Simulation summary

[DFT (PBE)] tetragonal RbK2Mn2F7 (I4/mmm, No. 139), +1.5% biaxial strain in (001), no Poisson relaxation (remark: not the ground state): max. atomic spin moment m_s = 4.147 μ_B, strain-induced change in total energy = 2.388 meV/atom, average of the two in-plane principal stresses (tension taken as positive) = 1.476 GPa
[vdW-DF-cx] orthorhombic TiZr2O6 (Immm, No. 71), pressure: 4 GPa: calculated VBM–CBM gap = 1.8 eV
[DFT (PBE)] orthorhombic BaSrTi2O6 (Amm2, No. 38), +0.75% [001] uniaxial strain: strain-induced change in total energy = 0.020 meV/atom, uniaxial normal stress (compression negative) = 0.282 GPa
[DFT (PBE)] orthorhombic HCrO2 (Pnma, No. 62): max. atomic spin moment m_s = 2.303 μ_B
[vdW-DF-C09] TaWMo2N4 (P3m1), -0.5% uniaxial strain along [0001]: N(E) within ~0.4 eV of E_F = 0.405 states/eV per atom
[DFT (PBE)] trigonal HgSe (P3221, No. 154): softest optical mode frequency at q = 0 (negative if unstable) = 27.52 cm-1
[optB88-vdW] wurtzite AlSb, biaxial ε_∥ = +2.25%, (0001) plane: harmonic mean of the directional hole effective masses = 0.168 m₀, strain-induced change in total energy = 10.49 meV/atom, average of the two in-plane principal stresses (tension taken as positive) = 2.385 GPa [measured: unstrained AlSb (F-43m): hole mass = 0.4 m_e (mean value)]
[DFT (r2SCAN)] orthorhombic CsPtCoF5 (Imma, No. 74): max. atomic spin moment m_s = 2.750 μ_B
[DFT (r2SCAN)] V3GeTe5Se (Fmm2): calculated lowest direct bandgap = 0.526 eV
[DFT (r2SCAN)] MgSn3O4 (P4mm) (remark: doubtful: it includes the strain energy of another functional's geometry): formation energy = -1.6 eV per atom
[DFT (PBE)] Sn2Pt2S4Te3Se, two-dimensional (2D) nanosheet, uniaxial strain of +4.5% parallel to the shortest primitive vector (remark: doubtful): vacuum work function = 4.7 eV
[SevenNet-0+D3(BJ) (machine-learned potential)] Mo4Se7Te (Pm): softest optical mode frequency at q = 0 (negative if unstable) = 15.96 cm-1
[HSE06@PBE] wurtzite MgO (P63mc), +1.6% uniaxial strain along [11-20], other dimensions held: calculated VBM–CBM gap = 4.9 eV [measured: unstrained MgO (Fm-3m): band gap = 7.8 eV (direct)]
[TPSS] ZnGeSn2N4 (I-4), -2.4% biaxial strain in the (001) plane: N(E) within ~0.2 eV of E_F = 0.221 states/eV per atom
[DFT (PBE)] Cu2Al5 (P63/mmc): mean atomic volume = 15 Å3/atom
[DFT (r2SCAN)] tetragonal CdGaAlSe4 (I-4, No. 82): volumetric mass density = 4.767 g/cm^3, mean nearest-neighbour (NN) spacing = 2.441 angstrom, unit cell dimension a = 5.817 angstrom, lattice constant c = 10.81 angstrom, mean Cd-site bond distance (CN = 4) = 2.656 angstrom